DFT results

r2SCAN meta-GGA run on monoclinic zirconia (P2_1/c, monoclinic), Sc substituting for Zr next to La substituting for Zr finished: relative energy of the most stable configuration found at 4.56 Å separation (q = -2, closest pair set to zero) = 0.01 eV
r2SCAN meta-GGA run on diamond cubic silicon (Fd-3m, cubic), substitutional P next to substitutional B finished: relative energy of the most stable configuration found at 3.85 Å separation (q = 0, closest pair set to zero) = -0.03 eV, relative energy of the most stable configuration found at 4.52 Å separation (q = 0, closest pair set to zero) = 0.00 eV, relative energy of the most stable configuration found at 5.45 Å separation (q = 0, closest pair set to zero) = 0.05 eV
r2SCAN meta-GGA run on rock-salt magnesium oxide, O vacancy next to Ti substituting for Mg (remark: Ti_Mg–v_O(+4) may not be converged) finished: relative energy of the most stable configuration found at 3.64 Å separation (q = +4, closest pair set to zero) = -0.58 eV, relative energy of the most stable configuration found at 4.7 Å separation (q = +4, closest pair set to zero) = -0.71 eV
r2SCAN meta-GGA run on monoclinic HfO2 (P21/c), Ca on Hf's site next to Sr on Hf's site finished: relative energy of the most stable configuration found at 4.54 Å separation (q = -4, closest pair set to zero) = -0.27 eV